Computed values

Task: estimate the optB86b-vdW on r2SCAN geometries result for Fe diffusion via vacancies in titanium carbide (TiC) (Fm-3m) (on C's site, paired with a vacancy of C) (remark: not checked against measurements; a lower path may be missing; activation energies built on it missed their lab check).
Answer: 3D migration barrier 2.02 eV and highest transition-state energy among the impurity hops, referenced to the ground-state impurity–vacancy complex 2.02 eV

Q: What does r2SCAN ΔSCF on HSE06 geometries give for an O atom (bonded to 2 Hf at 1.91 to 1.98 Å with an angle of 119°; 2.3 Å from the defect's centre; 0.2 Å into the amorphous SiO2 from the interface) at interstitial H (charge -1; 2.5 Å into the amorphous SiO2 from the interface) in a stack of a-Hf0.5Zr0.5O2-coated a-SiO2 (remark: atoms' shifts narrowly missed their lab check; one small model of the interface)?
A: The change in the same atom's O 1s binding energy on introducing the defect is -1.98 eV.

Task: estimate the r2SCAN+rVV10 result for octafluorocyclobutane adsorbed on chlorinated monoclinic HfO2(-111), with 2.3 terminal Cl and 6.9 bridging Cl per nm² (coverage 0.76 per nm², intact).
Answer: minimum nonbonded F(ads)···Hf(surf) distance 3.81 angstrom

Q: What does DFT (r2SCAN) give for a N-on-Al antisite (N_Al) in aluminum nitride (AlN) (charge +3, Cs symmetry, local vibrational mode: the 2nd highest of 2)?
A: The harmonic wavenumber shift Δν for ¹⁵N-for-¹⁴N substitution at the defect's nitrogen atom is -22.5 cm⁻¹.

Q: What does hybrid DFT (HSE06) give for Hf on Si's site next to interstitial Cu in alpha-quartz SiO2 (P3221) (charge 0, spin 1/2, about C1 symmetry, nucleus: Si with 4 O at 1.59 to 1.62 Å, 4.72 Å from the atom with the most spin) (remark: this charge is never the stable one; the isotropic part lacks core polarization)?
A: The smallest-magnitude principal value of the ²⁹Si hyperfine tensor is -6.78 MHz, the ²⁹Si hyperfine parameter A_2 (principal values ordered by magnitude) is -6.94 MHz and the largest-magnitude principal value of the ²⁹Si hyperfine tensor is -7.90 MHz.

Q: What does RPBE//rev-vdW-DF2 give for O2 on O/Ir(211) at an O precoverage of 9.1 atoms/nm² (1.09 nm² cell) (remark: the same calculation in rev-vdW-DF2 missed its lab check on clean surfaces; the layer rearranges into a higher form than its reference, and a lower one may exist; it may split as it lands; the layer has a lower arrangement that the search missed; the search may have missed a lower arrangement of the layer)?
A: The shift in adsorption energy vs. the clean surface (positive if weaker) is 1.92 eV.

Task: estimate the LC-ωPBE result for a Si dangling bond (backed by two Si and one O) near the interface of HfSiO4 on Si(001) (0.6 Å into the Si from interface 2, the lower (001) face of Si against HfSiO4, total charge 0, reaction: Si• + HCl → Si-Cl + H) (remark: one path at one site in one model; an end point may not be fully relaxed; not checked against measurements).
Answer: reaction energy from isolated reactants to isolated products 0.75 eV

Q: What does RPBE give for an ordered substitutional alloy with Sn occupying 1/16 of the Ge sites in germanium (Ge) (Fd-3m) (neutral Ge15Sn cell of symmetry R3m)?
A: The mean a-axis lattice parameter in terms of the host cell is 5.880 angstrom.